Calculated properties

When an O vacancy with added NH near the interface of amorphous Al2O3 on amorphous InGaZnO4 (0.2 Å into the amorphous InGaZnO4 from interface 1) is calculated with HISS (remark: one site in one model; a lower structure may be missing; the passivant doesn't stay bonded at the defect; includes a wider rearrangement of the stack; not checked against measurements), the reaction energy of passivation referenced to N₂ and H₂ molecules (exothermic < 0), Fermi level at amorphous InGaZnO₄ mid-gap is 0.07 eV and the E_pass for NH₃ passivation with H₂ evolution, negative if exothermic, EF = midgap of amorphous InGaZnO₄ is 1.30 eV.

When an O vacancy with added NH near the interface of amorphous HfO₂ on amorphous In₂O₃ (0.0 Å into the amorphous HfO2 from interface 1) is calculated with hybrid DFT (HSE06) (remark: one site in one model; a lower structure may be missing; the passivant doesn't stay bonded at the defect; includes a wider rearrangement of the stack; its depth differs with its charge; not checked against measurements), the reaction energy of passivation referenced to N₂ and H₂ molecules (exothermic < 0), Fermi level at amorphous In₂O₃ mid-gap is 0.34 eV and the E_pass for NH₃ passivation with H₂ evolution, negative if exothermic, EF = midgap of amorphous In₂O₃ is 1.45 eV.